DFT results

When V substituting for Hf in HfTi3Al2 (P-3m1) (1 in 6) is calculated with DFT-r2SCAN, the substitution energy is 0.6 eV.
When a Cd$_{\mathrm{In}}$ center (site 1 of 2) in In$_{2}$Ga$_{3}$Al$_{3}$P$_{8}$ (Pm, #6) (1/4 substitution) is calculated with SevenNet-l3i5 (machine-learned potential), the substitution energy is 0.6 eV.
When a Mg$_{\mathrm{In}}$ center in rock-salt indium monophosphide (1/16 substitution) is calculated with DFT-HSE06 (remark: doubtful), the substitution energy is -0.4 eV.
When N substituting for S in Na3VO3S (R3c) (1 in 4) is calculated with DFT-HSE06 (remark: doubtful: it includes the strain energy of another functional's geometry), the substitution energy is 3.8 eV.
We ran N12 on a Ca$_{\mathrm{Ba}}$ center (site 2 of 2) in 6H-BaFeO$_{3}$ (1/6 substitution) (remark: doubtful: it includes the strain energy of another functional's geometry) and found that its substitution energy is 0.6 eV.
We ran DFT-PBEsol on a Si$_{\mathrm{In}}$ center (site 8 of 8) in Mg$_{2}$In$_{4}$Ga (P1, #1) (1/16 substitution) and found that its substitution energy is 0.7 eV.
We ran MS-B86bl on a Mn$_{\mathrm{Cu}}$ center in Ru$_{2}$NiCu (P4/mmm, #123) (1/9 substitution) (remark: doubtful: it includes the strain energy of another functional's geometry) and found that its substitution energy is -0.9 eV.
We ran r2SCAN+rVV10 on a Cu$_{\mathrm{Pt}}$ center (site 1 of 4) in Pt$_{9}$Zn$_{2}$Sn (P4/mmm, #123) (1/18 substitution) and found that its substitution energy is 0.1 eV.
We ran r2SCAN+D3(BJ) on a La$_{\mathrm{Hf}}$ center in hafnium trisulphide (P2$_{1}$/m, #11) (1/8 substitution) and found that its substitution energy is 0.4 eV.
We ran r2SCAN+SOC on an As$_{\mathrm{Ge}}$ center (4-fold site) in Ti$_{4}$Pt$_{3}$NiGe$_{4}$ (P-4m2, #115) (1/16 substitution) (remark: doubtful: it includes the strain energy of another functional's geometry) and found that its substitution energy is 0.5 eV.
When a Cl$_{\mathrm{S}}$ center in Sc$_{4}$As$_{2}$SeS (P2/m, #10) (1/4 substitution) is calculated with DFT-HSE06 (remark: doubtful: it includes the strain energy of another functional's geometry), the substitution energy is 1.5 eV.
We ran DFT-PBEsol on a P$_{\mathrm{S}}$ center (next to 2 Co, 1 Cr and 1 Mg) in MgCoCrS$_{4}$ (Imma, #74) (1/16 substitution) and found that its substitution energy is 1.5 eV.
When a Fe$_{\mathrm{Cu}}$ center (6-fold site) in Co$_{3}$Cu$_{3}$S$_{8}$ (R-3m, #166) (1/6 substitution) is calculated with OFR2 (remark: doubtful: it includes the strain energy of another functional's geometry), the substitution energy is -1.2 eV.
When a Cu$_{\mathrm{Cd}}$ center (4-fold site) in Cd$_{2}$OS (Pnma, #62) (1/16 substitution) is calculated with MACE-MPA-0 (machine-learned potential) (remark: doubtful: it relaxed to a cell whose proportions differ from the given one's by over 8%), the substitution energy is 1.2 eV.
When a Br$_{\mathrm{Te}}$ center (site 5 of 5) in ordered Mg$_{0.2}$Hg$_{0.8}$Te (Cm, #8) (1/15 substitution) is calculated with PET-OMAD-S (machine-learned potential), the substitution energy is -0.8 eV.
We ran MACE-MPA-0 (machine-learned potential) on Hg substituting for Cd (site 3 of 8) in Cd4SSe3 (P3m1) (1 in 24) and found that its substitution energy is 0.9 eV.
When an Al$_{\mathrm{Mg}}$ center (site 3 of 3) in Mg$_{5}$Pd$_{4}$Sn (P4/mmm, #123) (1/20 substitution) is calculated with DFT-PBEsol, the substitution energy is 0.1 eV.
We ran DFT-r2SCAN on a Zn$_{\mathrm{Cu}}$ center in MgPd$_{9}$Cu$_{2}$ (P4/mmm, #123) (1/8 substitution) and found that its substitution energy is -1.0 eV.
We ran DFT-PBEsol on a Ti$_{\mathrm{Zr}}$ center in Hf$_{3}$Zr$_{3}$VBi$_{2}$ (P31m, #157) (1/9 substitution) and found that its substitution energy is 0.6 eV.
We ran DFT-HSE06 on Ti substituting for Pt in PtCu3 (Pm-3m) (1 in 8) and found that its substitution energy is 1.0 eV.
When H substituting for O (site 2 of 2) in a sheet of MoO2Cl2 (1 in 8) is calculated with DFT-PBEsol, the substitution energy is 3.3 eV.
When Bi substituting for Si (3-fold site) in Ba2Si (P31m) (1 in 9) is calculated with DFT-r2SCAN, the substitution energy is -1.6 eV.
When Na substituting for Zn in CuZn (R-3m) (under +1.5% of biaxial strain in the (111) plane, 1 in 16) is calculated with PET-MAD-S 1.6 (machine-learned potential), the substitution energy is 1.4 eV.
We ran r2SCAN+rVV10 on a Ca$_{\mathrm{Mg}}$ center in Mg$_{2}$MnO$_{3}$ (C2/m, #12) (1/8 substitution) (remark: doubtful: it includes the strain energy of another functional's geometry) and found that its substitution energy is 0.2 eV.
When a Ti$_{\mathrm{Zn}}$ center in spinel zinc gallium oxide (1/4 substitution) is calculated with DFT-PBEsol, the substitution energy is -0.4 eV.
We ran PET-OMat-S (machine-learned potential) on a Cl$_{\mathrm{Se}}$ center (site 4 of 5) in Sn$_{4}$Ge$_{4}$S$_{3}$Se$_{5}$ (Pm, #6) (1/10 substitution) (remark: doubtful: it includes the strain energy of another functional's geometry) and found that its substitution energy is -0.5 eV.
When an Au$_{\mathrm{Pd}}$ center in PdSn$_{5}$ (Fmmm, #69) (1/4 substitution) is calculated with r2SCAN+rVV10, the substitution energy is 0.8 eV.
We ran optB88-vdW on a Ni$_{\mathrm{Cu}}$ center in Ti$_{6}$RhCu (Fmmm, #69) (1/4 substitution) (remark: doubtful: it includes the strain energy of another functional's geometry) and found that its substitution energy is -0.6 eV.
We ran DFT (LDA) on an Al$_{\mathrm{Si}}$ center (site 3 of 3) in Si$_{7}$CGe$_{6}$ (R3, #146) (1/14 substitution) and found that its substitution energy is 0.7 eV.
When an As$_{\mathrm{Sn}}$ center in stannite copper zinc tin sulphide (1/4 substitution) is calculated with PET-MAD-S 1.6 (machine-learned potential), the substitution energy is 1.6 eV.
When a Tl$_{\mathrm{Al}}$ center in AuAl (P-31m, #162) (1/18 substitution) is calculated with OFR2 (remark: doubtful: it includes the strain energy of another functional's geometry), the substitution energy is 1.6 eV.
We ran DFT-HSE06 on a Nb$_{\mathrm{Sn}}$ center in magnesium tin nitride (Pna2$_{1}$, #33) (1/8 substitution) (remark: doubtful: it includes the strain energy of another functional's geometry) and found that its substitution energy is -1.8 eV.